{"formula": "TiSi2", "sg": "Cmcm", "case": "Ge migration by the vacancy mechanism, on Si's site, paired with a vacancy of Si, axes a < c < b", "xc": "RPBE on r2SCAN geometries", "remark": "not checked against measurements", "solute-vacancy binding energy (positive if they attract) [eV]": 0.23}
{"formula": "cubic AlMo3", "sg": "Pm-3n, cubic", "case": "vacancy-mediated Ca diffusion, substitutional on the Mo site, paired with V_Mo", "xc": "r2SCAN", "remark": "not checked against measurements", "solute-vacancy binding energy (positive if they attract) [eV]": 1.84}
{"formula": "cubic AlRu", "sg": "Pm-3m, cubic", "case": "vacancy-mediated Zr diffusion, substitutional on the Al site, paired with V_Al", "xc": "optB86b-vdW on r2SCAN geometries", "remark": "not checked against measurements; a structure wasn't relaxed in its final electronic state; the vacancy wasn't relaxed in its final electronic state; in the lowest pair an atom of Ru has filled the Al vacancy and left its own site empty", "solute-vacancy binding energy (positive if they attract) [eV]": 0.11}
{"formula": "orthorhombic Si2Zr", "sg": "Cmcm, orthorhombic", "case": "vacancy-mediated Cu diffusion, substitutional on the Zr site, bound to V_Zr, lattice parameters c < a < b", "xc": "RPBE on r2SCAN geometries", "remark": "not checked against measurements", "solute-vacancy binding energy (positive if they attract) [eV]": -0.08}